According to DFT-r2SCAN, Na₂LiCuMo₂O₈ [C2/m] has a magnetic moment of 0.00 μ_B/atom.

At the r2SCAN+D4 level, β-platinum(II) iodide shows a magnetic moment of 0.00 μ_B/atom.

According to r2SCAN+U, NaNiMoF₆ [R3] has a magnetic moment of 0.00 μ_B/atom.

At the r2SCAN+U level, Sr₃CrSbO₇ [I4mm] shows a magnetic moment of 0.00 μ_B/atom.

According to r2SCAN+U, RbCoBr₃ [Pm3̄m] has a magnetic moment of 0.00 μ_B/atom.

According to r2SCAN+rVV10, BaGaGe [P-6m2] has a magnetic moment of 0.00 μ_B/atom.

According to DFT-r2SCAN, Sr₂Ca₅Ir₃N₁₀ [P4mm] has a magnetic moment of 0.05 μ_B/atom.

According to DFT-r2SCAN, MnTiF₅ [P1̄] has a magnetic moment of 0.00 μ_B/atom.